Simulation summary

1. Cs₄Pb₄Sn₅ [I4mm, #107]: HSE calculated direct band gap 1.89 eV
2. K₄PdSn₄ [C2/c, #15]: r²SCAN magnetization M 0.00 μ_B/atom
3. P2TeO7 [Cc]: r²SCAN ρ_calc 3.70 g cm⁻³, atomization energy per atom 4.78 eV/atom
4. CsFeSiO4 [P63]: GGA-PBE ρ_calc 3.75 g cm⁻³, decomposition energy ΔEd (compound minus competing phases) -21 meV/atom, atomization energy per atom 5.33 eV/atom